Q: What does PBEsol+D3 give for alpha-quartz silicon dioxide?
A: The energy relative to the P41212 phase is -22.05 meV/atom.